DFT results

Task: estimate the r²SCAN+rVV10 result for La$_{4}$N$_{2}$S$_{3}$ (space group Pnnm).
Answer: net magnetic moment μ 0.00 Bohr magnetons per atom

Q: What does r²SCAN+rVV10 give for Rb$_{2}$GeBr$_{2}$Cl$_{2}$ (space group I4/mmm)?
A: The net magnetic moment μ is 0.00 Bohr magnetons per atom.

Task: estimate the DFT (r2SCAN) result for V$_{2}$CN (space group R$\bar{3}$m).
Answer: net magnetic moment μ 0.00 Bohr magnetons per atom

Q: What does DFT (r2SCAN) give for LiTi2TcIn2 (space group P4/mmm)?
A: The net magnetic moment μ is 0.00 Bohr magnetons per atom.

Q: What does DFT (PBEsol) give for Bi$_{2}$Tl (space group Cmmm)?
A: The net magnetic moment μ is 0.00 Bohr magnetons per atom.

Task: estimate the DFT (r2SCAN) result for Th5In3 (space group I4/mcm).
Answer: net magnetic moment μ 0.34 Bohr magnetons per atom

Task: estimate the vdW-DF3-opt2 result for PbGe$_{3}$Te$_{4}$ (space group R3m).
Answer: net magnetic moment μ 0.00 Bohr magnetons per atom

Q: What does DFT (PBEsol) give for CdTaS2 (space group P63/mmc)?
A: The net magnetic moment μ is 0.00 Bohr magnetons per atom.

Q: What does optB86b-vdW give for LuThO3Br (space group P4/nmm)?
A: The net magnetic moment μ is 0.00 Bohr magnetons per atom.

Task: estimate the r²SCAN+rVV10 result for 1T-platinum(IV) selenide.
Answer: net magnetic moment μ 0.00 Bohr magnetons per atom

Q: What does DFT (r2SCAN) give for LiSbSe$_{2}$ (space group C2/c)?
A: The net magnetic moment μ is 0.00 Bohr magnetons per atom.

Q: What does r²SCAN+rVV10 give for MgHfGe2Te6 (space group R3)?
A: The net magnetic moment μ is 0.00 Bohr magnetons per atom.

Task: estimate the DFT (r2SCAN) result for Sr2UN3Cl (space group P63/mmc).
Answer: net magnetic moment μ 0.00 Bohr magnetons per atom

Task: estimate the DFT (r2SCAN) result for hollandite titanium(IV) oxide.
Answer: net magnetic moment μ 0.00 Bohr magnetons per atom

Q: What does hybrid DFT (HSE06) give for sodium azide (space group Pmmn)?
A: The net magnetic moment μ is 0.00 Bohr magnetons per atom.

Q: What does r²SCAN+rVV10 give for BaLa7Bi8 (space group Fm-3m)?
A: The net magnetic moment μ is 0.00 Bohr magnetons per atom.

Task: estimate the DFT (PBEsol) result for Rh$_{7}$Ti (space group Fm$\bar{3}$m).
Answer: net magnetic moment μ 0.00 Bohr magnetons per atom

Q: What does r²SCAN+rVV10 give for CsMgHF2 (space group P4/mmm)?
A: The net magnetic moment μ is 0.00 Bohr magnetons per atom.

Task: estimate the r²SCAN+U result for NiKO$_{2}$ (space group I$\bar{4}$2d).
Answer: net magnetic moment μ 0.00 Bohr magnetons per atom

Q: What does r²SCAN+rVV10 give for NaTiO$_{5}$P (space group P2$_{1}$/c)?
A: The net magnetic moment μ is 0.00 Bohr magnetons per atom.

Task: estimate the r²SCAN+rVV10 result for monoclinic barium bismuth oxide (space group C2/m).
Answer: net magnetic moment μ 0.00 Bohr magnetons per atom

Task: estimate the optB86b-vdW result for Y$_{2}$CBr$_{2}$ (space group P$\bar{3}$m1).
Answer: net magnetic moment μ 0.00 Bohr magnetons per atom

Q: What does r²SCAN+rVV10 give for Cd$_{6}$Au$_{7}$Ta$_{3}$ (space group P4/mmm)?
A: The net magnetic moment μ is 0.00 Bohr magnetons per atom.

Q: What does DFT (r2SCAN) give for ZnF2 (space group I41/amd)?
A: The net magnetic moment μ is 0.00 Bohr magnetons per atom.